Computed values

Task: estimate the rev-vdW-DF2 result for a (11-20)-oriented La₂RhAs₂ surface (P6₃/mmc) (8.5 Å thick) (remark: doubtful: it includes the strain energy of another functional's geometry).
Answer: γ_surf 1.3 J/m^2

Q: What does HSE06 hybrid DFT give for a (100)-oriented Mo₂Rh₂Pt₅ surface (C2/m) (4.1 Å thick) (remark: doubtful: it includes the strain energy of another functional's geometry)?
A: The γ_surf is 2.4 J/m^2.

Q: What does GGA-PBEsol give for a (10-11)-oriented Mo₆Cr₇ surface (R-3m) (12.3 Å thick)?
A: The γ_surf is 3.4 J/m^2.

Task: estimate the PET-OMAD-S (machine-learned potential) result for a (10-10)-oriented ScAgTe₂ surface (P-3m1) (10.8 Å thick).
Answer: γ_surf 0.5 J/m^2

Q: What does GGA-PBEsol give for a (10-10)-oriented TaRuCo surface (P6₃/mmc) (7.3 Å thick)?
A: The γ_surf is 2.9 J/m^2.

Q: What does MACE-MPA-0 (machine-learned potential) give for a (10-10)-oriented CsInBr₃ surface (R-3) (9.4 Å thick)?
A: The γ_surf is 0.1 J/m^2.

Q: What does r2SCAN+D3(BJ)-ATM give for a (110)-oriented Ti₈C₃N₂ surface (C2/m) (15.4 Å thick)?
A: The γ_surf is 2.8 J/m^2.

Task: estimate the PET-OMat-S (machine-learned potential) result for the (100) surface of Hf2CuIn (I4/mmm) (4.4 Å film).
Answer: γ_surf 1.4 J/m^2

Q: What does GGA-PBEsol give for a (10-10)-oriented hexagonal ZrO surface (16.7 Å thick)?
A: The γ_surf is 2.4 J/m^2.

Q: What does mBEEF give for a (10-11)-oriented InCrO₃ surface (R-3) (8.6 Å thick) (remark: doubtful: it includes the strain energy of another functional's geometry)?
A: The γ_surf is 1.7 J/m^2.

Q: What does HSEsol give for a (100)-oriented Ir₂CoNi surface (I-4m2) (3.6 Å thick) (remark: doubtful: it includes the strain energy of another functional's geometry)?
A: The γ_surf is 1.9 J/m^2.

Task: estimate the DFT-LDA result for a (010)-oriented Ag₂PdO₂ surface (Immm) (9.0 Å thick) (remark: doubtful: it includes the strain energy of another functional's geometry).
Answer: γ_surf 1.1 J/m^2

Task: estimate the r2SCAN+SOC result for a (11-20)-oriented InSnSb surface (P3m1) (4.3 Å thick) (remark: doubtful: it includes the strain energy of another functional's geometry).
Answer: γ_surf 0.4 J/m^2

Task: estimate the optB88-vdW result for a (110)-oriented Sc₃RhGa₂ surface (P4/mmm) (7.0 Å thick) (remark: doubtful: it includes the strain energy of another functional's geometry).
Answer: γ_surf 1.5 J/m^2

Task: estimate the HSE06 hybrid DFT result for a (100)-oriented Ti₂Pd₂Ag surface (P4/mbm) (14.8 Å thick) (remark: doubtful: it includes the strain energy of another functional's geometry).
Answer: γ_surf 1.9 J/m^2

Task: estimate the MACE-MPA-0 (machine-learned potential) result for a (10-10)-oriented FePt₃ surface (P6₃/mmc) (9.5 Å thick).
Answer: γ_surf 1.7 J/m^2

Q: What does HSE06 hybrid DFT give for the (110) surface of Sc4FeAl3 (P4/mmm) (9.1 Å film) (remark: doubtful: it includes the strain energy of another functional's geometry)?
A: The γ_surf is 1.3 J/m^2.

Q: What does GGA-PBEsol give for a (10-10)-oriented Mg₂Ga surface (R32) (6.2 Å thick)?
A: The γ_surf is 0.8 J/m^2.

Q: What does r2SCAN meta-GGA give for a (11-20)-oriented Li₃CuCl₄ surface (R3m) (3.8 Å thick)?
A: The γ_surf is 0.2 J/m^2.

Task: estimate the vdW-DF3-opt1 result for a (100)-oriented MoIr₄Cu₃Al₄ surface (C2) (4.1 Å thick) (remark: doubtful: it includes the strain energy of another functional's geometry).
Answer: γ_surf 2.5 J/m^2

Task: estimate the optB88-vdW result for a (001)-oriented LaSbO₄ surface (C2/c) (8.2 Å thick) (remark: doubtful: it includes the strain energy of another functional's geometry).
Answer: γ_surf 1.3 J/m^2

Task: estimate the MACE-MPA-0 (machine-learned potential) result for a (001)-oriented Y₆Rh₅Ga surface (Immm) (14.5 Å thick).
Answer: γ_surf 1.1 J/m^2

Q: What does r2SCAN+SOC give for a (100)-oriented PtZn₃ surface (I4/mmm) (7.5 Å thick) (remark: doubtful: it includes the strain energy of another functional's geometry)?
A: The γ_surf is 1.5 J/m^2.

Task: estimate the SCAN result for the (100) surface of GaBiO4 (Cmmm) (9.9 Å film) (remark: doubtful: it includes the strain energy of another functional's geometry).
Answer: γ_surf 1.6 J/m^2